Calculated properties

| compound | space group | system | method | remark | result |
|---|---|---|---|---|---|
| W3GeSi5 | #8 | shear strain of +3% between the [001] and [010] directions | DFT (PBE) | doubtful | density of electronic states g(E) within roughly 0.2 eV on either side of the Fermi level 0.118 states/eV per atom |
| AlLa3 | #221 | - | r2SCAN+D3(BJ) | - | density of electronic states g(E) within roughly 0.2 eV on either side of the Fermi level 1.289 states/eV per atom; average v_F 3.262 10⁵ m/s |
| Bi2Te3-type indium sesquitelluride | - | - | PBE+D2 | - | density of electronic states g(E) within roughly 0.2 eV on either side of the Fermi level 0.274 states/eV per atom |
| VHfLi2O4 | #123 | - | DFT (PBE) | - | density of electronic states g(E) within roughly 0.2 eV on either side of the Fermi level 0.254 states/eV per atom; spin polarization around the Fermi energy 48.53 %; largest local magnetic moment (spin contribution) 1.454 Bohr magnetons |
| BaCaRu2O6 | P4/mmm | at 10 GPa | DFT-LDA | doubtful: the run may have ended in a false, metastable or unconverged electronic or spin state | density of electronic states g(E) within roughly 0.2 eV on either side of the Fermi level 0.973 states/eV per atom; spin polarization around the Fermi energy 4.27 %; largest local magnetic moment (spin contribution) 0.233 Bohr magnetons |
| hexagonal close-packed molybdenum | - | - | DFT (PBE) | - | density of electronic states g(E) within roughly 0.2 eV on either side of the Fermi level 1.309 states/eV per atom; average v_F 5.199 10⁵ m/s |
| Nb2Ta4N3 | #8 | +2% biaxial strain in (001), no Poisson relaxation | DFT (PBEsol) | - | density of electronic states g(E) within roughly 0.2 eV on either side of the Fermi level 0.385 states/eV per atom; ΔE vs. the undeformed cell 19.93 meV/atom; ⟨σ_∥⟩ (tension positive) 11.98 GPa |
| NiPdPtFe | #47 | - | LAK | - | density of electronic states g(E) within roughly 0.2 eV on either side of the Fermi level 0.533 states/eV per atom; average v_F 4.287 10⁵ m/s; spin polarization around the Fermi energy -61.94 %; largest local magnetic moment (spin contribution) 3.475 Bohr magnetons |
| SrSiN2 | #187 | - | r2SCAN+rVV10 | - | density of electronic states g(E) within roughly 0.2 eV on either side of the Fermi level 0.491 states/eV per atom; average v_F 5.024 10⁵ m/s |
| KIn2CP | P4mm | - | DFT (PBE) | doubtful | density of electronic states g(E) within roughly 0.2 eV on either side of the Fermi level 0.169 states/eV per atom |
| CrMo2WN4 | #156 | - | WC | doubtful | density of electronic states g(E) within roughly 0.2 eV on either side of the Fermi level 0.474 states/eV per atom |
| NiAs-type molybdenum mononitride | - | - | DFT (PBE) | - | density of electronic states g(E) within roughly 0.2 eV on either side of the Fermi level 0.471 states/eV per atom; average v_F 6.887 10⁵ m/s |
| WRu4Ir | Amm2 | - | WC | - | density of electronic states g(E) within roughly 0.2 eV on either side of the Fermi level 0.821 states/eV per atom |
| PtPdSi2 | Pmn21 | +2.4% uniaxial strain along [100], other dimensions held | DFT (PBEsol) | - | density of electronic states g(E) within roughly 0.2 eV on either side of the Fermi level 0.233 states/eV per atom; ΔE vs. the undeformed cell 5.593 meV/atom; stress along the uniaxial loading direction (positive for tension) 5.335 GPa |
| PbBi | C2/m | +1% uniaxial strain along [100] | DFT (PBEsol) | - | density of electronic states g(E) within roughly 0.2 eV on either side of the Fermi level 0.536 states/eV per atom |
| IrRu3 | #25 | - | DFT (PBEsol) | - | density of electronic states g(E) within roughly 0.2 eV on either side of the Fermi level 0.792 states/eV per atom; average v_F 5.922 10⁵ m/s |